Calculations on a neutral N interstitial in Hf2GeSb (R3m) (28-atom cell, from the pure elements) with BEEF-vdW (remark: doubtful: it includes the strain energy of another functional's geometry) yield a formation energy E_f of -0.16 eV.

Calculations on a neutral Ta-on-Mg antisite in Mg3 N8 Ta3 Ti1 (R-3m) (supercell size: 30 atoms, reference: pure elements) with vdW-DF2 (remark: doubtful: it includes the strain energy of another functional's geometry) yield a formation energy E_f of 0.12 eV.

With r2SCAN+rVV10, we obtain for a neutral Ir vacancy in IrCoNi2Al4 (R-3m) (32-atom cell, from the pure elements) a formation energy E_f of 1.67 eV.

With DFT (LDA), we obtain for a neutral Zn vacancy (site 3 of 7) in S5 Te2 Zn7 (Cm) (supercell size: 28 atoms, reference: pure elements) (remark: doubtful: it includes the strain energy of another functional's geometry) a formation energy E_f of 3.10 eV.

With DFT-PBEsol, we obtain for a neutral Si vacancy (site 4 of 4) in Ge8 Si7 Sn1 (Amm2) (supercell size: 32 atoms, reference: pure elements) a formation energy E_f of 2.09 eV.

With DFT-PBEsol, we obtain for a neutral Mo vacancy (next to 8 Ta) in Mo3 Ta2 Ti1 (P4/mmm) (supercell size: 24 atoms, reference: pure elements) a formation energy E_f of 3.27 eV.

With DFT (r2SCAN), we obtain for neutral interstitial C in Mo1 Ta8 (I4/mmm) (supercell size: 27 atoms, reference: pure elements) (remark: doubtful) a formation energy E_f of -1.09 eV.

Calculations on neutral interstitial Cu in Al3 B2 Ga1 P6 (C2) (supercell size: 36 atoms, reference: pure elements) with optB88-vdW (remark: doubtful: it includes the strain energy of another functional's geometry) yield a formation energy E_f of 2.48 eV.

Calculations on a neutral Hg vacancy (site 2 of 3) in Cd2 Hg3 Se6 Zn1 (P3m1) (supercell size: 36 atoms, reference: pure elements) with hybrid DFT (HSE06) (remark: doubtful: it includes the strain energy of another functional's geometry) yield a formation energy E_f of 2.92 eV.

Calculations on a neutral Ca vacancy (site 1 of 2) in Ca3 La1 Mg4 (P4/mmm) (supercell size: 32 atoms, reference: pure elements) with rev-vdW-DF2 (remark: doubtful: it includes the strain energy of another functional's geometry) yield a formation energy E_f of 1.42 eV.

With PET-OMat-S (machine-learned potential), we obtain for a neutral Al vacancy (site 5 of 5) in Al5 As4 Sb1 (Cm) (supercell size: 50 atoms, reference: pure elements) a formation energy E_f of 3.32 eV.

With DFT-PBEsol, we obtain for a neutral Si interstitial in BaSi2 (P4332) (24-atom cell, Si-rich) a formation energy E_f of 2.38 eV.

Calculations on a neutral B vacancy in NaBH3 (P-1) (60-atom cell, from the pure elements) with DFT (r2SCAN) yield a formation energy E_f of 2.76 eV.

Calculations on a neutral Mn vacancy (site 1 of 5) in Mn3 Ti1 (P3m1) (manganese-rich, 36 atoms/cell) with DFT (r2SCAN) (remark: doubtful: it includes the strain energy of another functional's geometry) yield a formation energy E_f of 2.79 eV.

With N12, we obtain for a neutral Te-on-Ga antisite in Al1 Ga1 In2 Te4 (I-42m) (supercell size: 32 atoms, reference: pure elements) (remark: doubtful: it includes the strain energy of another functional's geometry) a formation energy E_f of 2.21 eV.

Calculations on a neutral Zr vacancy (11-fold site) in Sb2 V1 Zr6 (P31m) (supercell size: 27 atoms, reference: pure elements) with r2SCAN+SOC (remark: doubtful: it includes the strain energy of another functional's geometry) yield a formation energy E_f of 2.82 eV.

With DFT-PBEsol, we obtain for neutral interstitial Ag in Ag1 Ge2 In3 Y3 (P31m) (supercell size: 27 atoms, reference: pure elements) a formation energy E_f of 2.72 eV.

Calculations on a neutral In-on-Sb antisite (site 1 of 2) in As1 In5 Sb4 (C2/m) (supercell size: 30 atoms, reference: pure elements) with SOGGA (remark: doubtful: it includes the strain energy of another functional's geometry) yield a formation energy E_f of 0.05 eV.

Calculations on a neutral Sn-on-Te antisite (site 7 of 8) in Bi1 Sb3 Sn2 Te8 (Cm) (supercell size: 42 atoms, reference: pure elements) with SevenNet-0 (machine-learned potential) (remark: doubtful: it includes the strain energy of another functional's geometry) yield a formation energy E_f of 0.74 eV.

With DFT (r2SCAN), we obtain for neutral interstitial H in Ge3 Y5 (Fmmm) (yttrium-rich, 32 atoms/cell) a formation energy E_f of -1.19 eV.

With DFT-PBEsol, we obtain for a neutral vanadium vacancy in O4 Ti1 V1 (Pmc21) (supercell size: 24 atoms, reference: pure elements) a formation energy E_f of 6.36 eV.

With DFT-PBEsol, we obtain for a neutral In-on-Al antisite (site 1 of 2) in Al1 In1 Sb2 (R3m) (supercell size: 32 atoms, reference: pure elements) a formation energy E_f of 0.06 eV.

Calculations on a neutral S vacancy (site 2 of 3) in Al1 Ga7 S3 Se5 (P3m1) (supercell size: 48 atoms, reference: pure elements) with PET-OMat-S+D3(BJ) (machine-learned potential) yield a formation energy E_f of 3.24 eV.

With SCAN, we obtain for a neutral O interstitial in Pd5Sn7 (I4mm) (36-atom cell, Sn-rich) (remark: doubtful: it includes the strain energy of another functional's geometry) a formation energy E_f of -1.55 eV.

With r2SCAN+SOC, we obtain for a neutral As-on-Te antisite in As1 La2 Te1 (P4/mmm) (supercell size: 32 atoms, reference: pure elements) (remark: doubtful: it includes the strain energy of another functional's geometry) a formation energy E_f of -0.42 eV.

Calculations on a neutral Nb vacancy (site 2 of 2) in C2 Nb1 Ta1 (P2/m) (supercell size: 24 atoms, reference: pure elements) with DFT (r2SCAN) yield a formation energy E_f of 4.30 eV.

Calculations on a neutral Sn-on-S antisite (next to 3 Sn) in a sheet of Pt1 S6 Sn2 (supercell size: 27 atoms, reference: pure elements) with r2SCAN+rVV10 (remark: doubtful: it includes the strain energy of another functional's geometry) yield a formation energy E_f of 3.10 eV.

Calculations on neutral interstitial O in As2 Hf1 Sb2 Zr3 (P3m1) (supercell size: 32 atoms, reference: pure elements) with MACE-MPA-0 (machine-learned potential) yield a formation energy E_f of -2.16 eV.

Calculations on a neutral F vacancy in F6 Sn1 Sr1 (P312) (supercell size: 24 atoms, reference: pure elements) with DFT (r2SCAN) yield a formation energy E_f of 5.12 eV.

Calculations on neutral interstitial O in Ca3 Cu1 In3 Si2 (P31m) (supercell size: 27 atoms, reference: pure elements) with OFR2 (remark: doubtful: it includes the strain energy of another functional's geometry) yield a formation energy E_f of -3.49 eV.

Calculations on a neutral Sn interstitial in CaLaInSn (F-43m) (32-atom cell, from the pure elements) with hybrid DFT (HSE06) (remark: doubtful: it includes the strain energy of another functional's geometry) yield a formation energy E_f of 0.89 eV.

Calculations on a neutral Si-on-C antisite in C1 Si6 Sn1 (P1) (supercell size: 32 atoms, reference: pure elements) with PBEsol+D3(BJ) (remark: doubtful: it includes the strain energy of another functional's geometry) yield a formation energy E_f of -1.09 eV.